Simulation summary

Crystal; Symmetry; Theory; Result
Ac3Al2MoO9; P-3m1; r2SCAN+U; "number of 4d electrons per molybdenum atom in filled states 4.0; occupied Mo 4d band center relative to the valence band maximum -3.11 eV; number of 2p electrons per oxygen atom in filled states 4.9; occupied O 2p band center relative to the valence band maximum -3.86 eV"
K5AmO5; C2/m; r²SCAN; "number of 2p electrons per oxygen atom in filled states 5.0; occupied O 2p band center relative to the valence band maximum -1.92 eV"